crystal  system  method  remark  result
amorphous SiO2 of ordinary density, built by bond switching  one He atom, at one cell's bottleneck, in a ring of 11 Si and 11 O atoms, centred 2.53 Å from the nearest atom of the undisturbed glass, closest contact He to O 2.57 Å, at the transition state  r2SCAN+rVV10  the glass is a bond-switching model  Bader atomic charge Q(He) -0.01 e; largest single-atom displacement of the glass network 0.04 Å; glass strain energy 0.01 eV
bare Cu(111) slab  reaction Ru(tmm)(CO)3 → Ru(tmm)(CO)2* + CO* (Ru(tmm)(CO)3 = tricarbonyl(trimethylenemethane)ruthenium) at a full inhibitor layer of 2,2,6,6-tetramethyl-3,5-heptanedione (enol) (bound by Hthd → C11H19O2* + ½ H2; 1.3 per nm²), less one molecule per cell,, 1.48 nm² supercell, gas pressure 10 Pa  transition-state theory on optB88-vdW//r2SCAN+rVV10  not checked against measurements; an unconfirmed saddle; the inhibitors move aside, over an unknown barrier; with estimated vibrations  Arrhenius Ea of the reaction from the adsorbed state at 250 °C 0.54 eV; lg(k/s⁻¹) for the reaction starting from the adsorbed state, 250 °C 7.9; log10 of the backward rate constant (s⁻¹) at 250 °C 2.9; log10 of the forward turnover frequency in s⁻¹ at 250 °C, neglecting the reverse reaction 2.0
the gas-phase reaction ZnBr → Zn + Br  -  a collision-limit estimate on CCSD(T)//PBE0-D3(BJ)  not checked against measurements  log10 of an upper bound on the high-pressure rate constant in s⁻¹ at 200 °C -3.1; log10 of an upper bound on the high-pressure rate constant in s⁻¹ at 300 °C -0.2; log10 of an upper bound on the high-pressure rate constant in s⁻¹ at 400 °C 1.9
monoclinic hafnia  H–H complex (H_i–H_i), charge -1, spin 1/2, about Ci symmetry, nucleus: H with 1 H at 0.84 Å and 2 Hf at 2.05 to 2.48 Å, part of the defect and with the most spin, mean of 2 alike  HSE06 hybrid DFT  this charge is never the stable one  eigenvalue of A(¹H) closest to zero 121 MHz; ¹H hyperfine parameter A2 (principal values ordered by magnitude) 125 MHz; strongest principal component of the ¹H hyperfine interaction 166 MHz